First-principles data

Q: What does RPBE//r2SCAN+rVV10 give for the etch reaction YF3(s) + 3 HCOOH(g) → Y(HCOO)3(g) + 3 HF(g) of bulk YF3 crystal in Pnma (remark: only r2SCAN+rVV10 has a lab check's verdict)?
A: The overall reaction energy per atom removed is 2.55 eV.

Task: estimate the r²SCAN result for an Y atom inserted into amorphous Cu50Zr50 (geometry-optimized from the largest cavities, site average) (remark: not checked against measurements; a learned potential made the glass).
Answer: dissolution energy relative to bulk Y 0.97 eV

Task: estimate the rev-vdW-DF2 on r2SCAN+rVV10 geometries result for a single O atom interacting with a perfect free-standing monolayer of 1H-WSe2 (remark: r2SCAN+rVV10 missed the one such barrier measured; the highest hop lies on one face, not in the crossing; partly strain, at r2SCAN+rVV10's lattice constant).
Answer: relative energy ΔE at the permeation TS (vs. free atom) -1.26 eV and saddle-point energy for passage through the sheet, referenced to ½ O2 1.80 eV

Q: What does r²SCAN give for chlorine-doped cubic-phase ZnS (F-43m) (Cl on 3.12% of S sites, 8.0×10²⁰ Cl atoms per cm³) (periodic neutral impurities, r2SCAN lattice of the undoped host, spin-orbit coupling neglected) (remark: not checked against measurements; the sampled k-points may miss some valleys)?
A: The height of the Fermi level above the conduction band bottom is 0.989 eV.

Q: What does r2SCAN+rVV10 on rev-vdW-DF2 geometries give for an ordered monolayer of the carboxylic acid C13H26O2 (R-COOH → RCOO* + H*, R = dodecyl, H* on a surface anion) on bare RuO2(110) (5.1 molecules per nm², 2 per cell) (remark: not checked against measurements; r2SCAN+rVV10's magnetism here may be an artefact; not every molecule is bonded to the surface; protons moved, so the layer isn't quite the equation's product; without spin, though the layer may be magnetic)?
A: The energy of reaction per attached molecule starting from the unfunctionalised substrate and the gas (negative if downhill) is -2.84 eV.

Task: estimate the HSE06+D3(BJ) result for a Mo vacancy near the interface of amorphous HfO2 on monolayer MoS2 (interface 2, 3.1 Å into the single-layer MoS2, bonded to 6 S) (remark: one site in one model; one charge is only metastable; the carrier is trapped on other atoms nearby; not converged with the cell's size; this method missed its lab check).
Answer: vertical charge transition level (-2 → -3, at the charge--2 geometry) above the valence band edge of monolayer MoS2 2.42 eV, reorganisation energy released in charge state -3 after vertical charge transition from -2 0.28 eV, vertical charge transition level (-3 → -2, at the charge--3 geometry) above the valence band edge of monolayer MoS2 1.99 eV, reorganisation energy released in charge state -2 after vertical charge transition from -3 0.16 eV and configuration-coordinate difference ΔQ between the -2 and -3 charge states 1.7 amu^½ Å

Q: What does harmonic transition-state theory on r2SCAN+rVV10//rev-vdW-DF2 give for the reaction Mo(C6H6)(CO)3* → Mo(CO)3* + C6H6* on Mo(110) precovered with 11.4 H per nm² (1.75 nm² cell) (remark: the same calculation in rev-vdW-DF2 missed its lab check on clean surfaces' barriers; the surface itself rearranges; only an estimate, as no saddle converged; may be too fast, as any rise to the separated fragments isn't counted)?
A: The base-10 logarithm of the forward reaction rate constant in s⁻¹ at 200 °C is -34.8, the base-10 logarithm of the forward reaction rate constant in s⁻¹ at 300 °C is -26.3, the base-10 logarithm of the forward reaction rate constant in s⁻¹ at 400 °C is -20.4 and the common logarithm of the reaction probability per surface collision from the gas phase at 300 °C, layer blocking not included is -2.2.

Task: estimate the r²SCAN result for the nitrogen–carbon complex (N_O–C_O) in o-hafnium oxide in Pca21 (energetically preferred configuration in each charge state) (remark: not checked against measurements).
Answer: P_min (q = +3, EF at VBM), lowest principal value of the elastic dipole tensor Pij (P > 0 for expansion) 2.6 eV, middle eigenvalue of the elastic dipole tensor, charge state +3, EF at the valence band maximum (positive for lattice expansion) 11.9 eV and largest principal value of the elastic dipole tensor in charge state +3 with the Fermi level at the VBM (positive for lattice expansion) 14.4 eV

Task: estimate the r2SCAN+rVV10//rev-vdW-DF2 result for H2 adsorbed on Si-terminated PtSi(011) (axes b < a < c) precovered with 6.3 Cl per nm² (cell cross-section 1.58 nm^2) (remark: the same calculation in rev-vdW-DF2 missed its lab check on clean surfaces; an adsorbed state may be short-lived).
Answer: coverage-induced change in adsorption energy from the clean surface (positive if weaker) 0.02 eV

Task: estimate the r²SCAN result for an O atom (bonded to 3 In and 1 Ga; 2.75 Å from the defect) at an O vacancy holding two H (charge +2; as one H on metal and a hydroxyl; the missing O was bonded to 3 In and 1 Ga; nearest metals In at 2.1 Å, In at 2.2 Å, Ga at 2.4 Å, In at 2.4 Å and Ga at 3.7 Å) in amorphous 3:2:1 indium-gallium-zinc oxide (remark: not checked against measurements; a learned potential made the glass; without the cell's charged background, about 0.2 eV higher per unit of positive charge; with the core hole its sign may differ).
Answer: ΔEB(O 1s, initial state) with respect to the pristine-film O average 0.23 eV and initial-state chemical shift of the O 1s XPS binding energy from the same atom's defect-free value 0.17 eV

Q: What does LAK on r2SCAN geometries give for an O atom (bonded to 1 In and 2 Ga at 1.83 to 2.15 Å) in non-crystalline In-Ga oxide of metal composition In:Ga = 3:1 (defect-free quenched configuration #8) (remark: such values missed their lab check; a learned potential made the glass)?
A: The ¹⁷O quadrupolar coupling constant C_Q is 4.57 MHz.

Task: estimate the r2SCAN+rVV10 result for the reaction O-GaEt2* + H2 → O-GaHEt* + C2H6 (co-reactant's ligand exchange; following O-H* + GaEt3 → O-GaEt2* + C2H6; the grafted Ga is bonded to one O and one OH of the surface) on α-cristobalite SiO2(101) with a single-silanol density of 4.9 nm⁻² (slab area 1.63 nm² per cell).
Answer: ε_HOMO of the product slab relative to the vacuum level after removal of any volatile product -6.66 eV, post-reaction slab LUMO (vs. vacuum, any volatile product removed) -1.43 eV and net change over the step in the simulation cell's out-of-plane dipole (positive outwards, initial surface to final surface, any gas-phase product removed) 0.02 e Å

Task: estimate the r2SCAN+rVV10 result for the polar Pca2₁ phase of Hf0.5Zr0.5O2 with 3.12 cat.% Sc and 3.12 cat.% P (fully relaxed, one Hf15Zr15ScPO64 SQS, uniform switching through the tetragonal P4_2/nmc structure) (remark: the tetragonal structure is distorted).
Answer: mean anion travel with respect to the cation sublattice 0.515 angstrom and anion effective charge Z_eff averaged over its displacement -1.95 e

Q: What does HSE give for the silicon–bismuth complex (Si_i–Bi_Si) in c-silicon (charge 0, spin 1/2, about Cs symmetry, nucleus: Si with 4 Si at 2.33 to 2.41 Å, 3.22 Å from the atom with the most spin, mean of 2 alike)?
A: The spin density integrated over the atom's Voronoi cell is 0.019 electrons, the atomic s spin population ρs (PAW sphere) is 0.002 electrons and the d-orbital spin population in the atom's PAW sphere is 0.003 electrons.

Task: estimate the r²SCAN result for Fe migration by the interstitial mechanism in rhombohedral LaAlO3 in R-3c (path: the lowest for long-range travel along one line, charge +3) (remark: not checked against measurements).
Answer: migration energy 2.28 eV

Q: What does HSE06 on r2SCAN geometries give for a Zn atom (bonded to 4 O; 2.81 Å from the defect) at an O vacancy holding one H (charge -1; as H on metal; the missing O was bonded to 3 Zn; nearest metals Zn at 1.7 Å, Zn at 1.7 Å, Zn at 2.8 Å, Zn at 3.1 Å and In at 3.1 Å) in non-crystalline In-Zn oxide of metal composition In:Zn = 1:2 (remark: such values missed their lab check; a learned potential made the glass; it may ionize in a larger cell; metals trap two of the electrons, and in HSE06 such forms are almost never as stable as charge +1; includes a lasting rearrangement of the glass)?
A: The nuclear quadrupole coupling constant C_Q of ⁶⁷Zn is 36.0 MHz.

Task: estimate the HSE result for Mn migration by the interstitial mechanism in 3C-SiC in F-43m (path: the lowest for long-range travel, charge +1) (remark: a change of spin could lower the barrier; not checked against measurements).
Answer: migration energy 2.26 eV, ΔVm (> 0 if the migration barrier rises under compression) 7.9 Å³, rate of change of the diffusion barrier with equibiaxial tensile strain in the (001) plane, lowest value over orientations -164 meV/%, maximum ∂Em/∂ε_biax over orientations, (001) plane, tensile strain positive -132 meV/%, smallest signed change in migration barrier per unit tensile strain over all orientations, uniaxial stress along [110] -205 meV/% and maximum strain derivative of the migration barrier over orientations, uniaxial stress along [110] (tensile strain positive) 31 meV/%

Task: estimate the PBEsol with a finer k-mesh on r2SCAN+rVV10 geometries result for a short-circuited CoSi2(001)/Hf0.5Zr0.5O2(001)/CoSi2(001) capacitor with a ferroelectric Pca2_1 film and Si-terminated electrodes (thickness 8 cation planes, ordered alloy, CoSi2 (fluorite structure) strained to the film, abrupt single-domain model, P relative to cubic fluorite) (remark: the same calculation in r2SCAN+rVV10 missed its lab check; the electrode is strained by up to 5.1%; includes any change in the interface's bonding).
Answer: change in electron Schottky barrier height on polarization reversal (P away from minus toward the electrode) 0.01 eV

Task: estimate the BEEF-vdW on rev-vdW-DF2 geometries result for an ordered monolayer of the thiol C12H26S (R-SH → RS* + ½ H2, R = dodecyl) on bare WC(0001), ending in W (4.55 molecules per nm², 1 per cell) (remark: this kind of calculation missed its lab check; such changes were mostly too negative).
Answer: WF shift vs. uncoated substrate -2.21 eV

Q: What does rev-vdW-DF2//r2SCAN+rVV10 give for a neutral Se atom on P's site in H-terminated InP(001)-(2×2) (one H adsorbed on each dimer, 1.39 nm² slab cell) (remark: r2SCAN+rVV10 missed its lab check; includes a rearrangement of the surface)?
A: The segregation energy from the ninth atomic layer to the top atomic layer (a covered site) (negative if favourable) is 0.34 eV.

Task: estimate the rev-vdW-DF2 result for the band of the scissor of CH2 bonded to C and S (one mode per cell) at the reacting site after the step EtSH → SEt* + H* (EtSH dissociates at a bond to H) on pristine Co(0001) (supercell cross-section 0.8 nm²) (remark: not checked against measurements; the product may have lower forms).
Answer: IR intensity per cell with the field normal to the surface 0.5 km/mol

Task: estimate the r2SCAN+rVV10 result for the reaction Si-O + CH3OH → Si-OCH3 + H-O of one molecule with one Si-O bond in Zn2SiO4 with an amorphous structure (d(Si–O) = 1.66 Å, chosen as typical, attacked SiO_4 site, leaving O coordinated by 2 Si and 1 Zn (120°, 121° to the bond), molecule beside the bond, unreacted) (remark: a learned potential made the glass; other bonds change too).
Answer: distance of the departing oxygen atom from the attacked silicon atom 1.66 angstrom, Si–O distance (attacked atom to the molecule's O) 3.65 angstrom, separation of the migrating hydrogen from the molecule-derived oxygen 0.98 angstrom and distance d(O–H) between the leaving and transferred atoms 3.57 angstrom

Q: What does ωB97X-D3(BJ) give for the gas-phase insertion reaction of GeH2 with MoOCl4 giving MoO(GeH2Cl)Cl3?
A: The separation in the product of the molybdenum and chlorine atoms whose bond was cleaved is 3.98 angstrom, the Mayer bond order of the broken Mo-Cl bond in the product is 0.04, the distance between the newly bonded Mo and Ge atoms in the product is 2.61 angstrom, the Mayer bond order (MBO) of the newly formed Mo–Ge bond in the product is 0.78, the distance between the newly bonded Ge and Cl atoms in the product is 2.16 angstrom and the Mayer bond order (MBO) of the newly formed Ge–Cl bond in the product is 1.00.

Q: What does rev-vdW-DF2 give for SiH2CH3 on NiSi(111) (Ni/Si termination) precovered by N,N′-diisopropylacetamidinate at 1.3 per nm² (1.54 nm² cell, iPr-amd: N,N'-diisopropylacetamidinate)?
A: The minimum Si-Si bond length between adsorbate and surface is 2.36 angstrom, the length of the C–H bond in the adsorbed state is 1.10 angstrom, the length of the C–Si bond in the adsorbed state is 1.89 angstrom and the length of the Si–H bond in the adsorbed state is 1.50 angstrom.